Computed values

With r2SCAN, we obtain for Y3Ag2Au [P4/mmm] an absorption of a small sphere in water (400 to 700 nm) of 34 μm²/μm³ and an absorption of a small sphere in water (700 to 1350 nm) of 6.9 μm²/μm³.

Calculations on Ca3ScAg4 [P4/mmm] with r2SCAN yield a mean Bader charge (Ca) of 1.33 e, a mean Bader charge (Sc) of 1.54 e and a mean Bader charge (Ag) of -1.38 e.

With r2SCAN+rVV10, we obtain for Zr3Sn2S8 [C2/m] a bulk over shear modulus of 2.49, a longitudinal sound speed of 4.43 km/s, a transverse sound speed of 2.26 km/s, a mean sound speed of 2.54 km/s, a Debye temperature of 260 K and a minimum lattice thermal conductivity of 0.59 W/(m K).

With HSE06, we obtain for kieserite-type CoSeO4·H2O a computed band gap of 4.44 eV.

Calculations on MgCu4P2 [P4_2/mnm] with r2SCAN yield a shear modulus of 46.7 GPa, a Young's modulus of 124 GPa, a Poisson ratio of 0.32, a density of 5.97 g/cm³, a hydrostatic bulk modulus of 117 GPa and a universal anisotropy index of 0.18.

Calculations on Pd2InAl [P4/mmm] with r2SCAN yield a mean Bader charge (Pd) of -1.21 e, a mean Bader charge (In) of 0.51 e and a mean Bader charge (Al) of 1.90 e.

Calculations on La2MgPt2Zn3 [Cm] with r2SCAN yield a formation energy of -0.77 eV/atom.

Calculations on CuAu5Al4 [Immm] with r2SCAN yield an absorption of a small sphere in water (400 to 700 nm) of 16 μm²/μm³ and an absorption of a small sphere in water (700 to 1350 nm) of 3.8 μm²/μm³.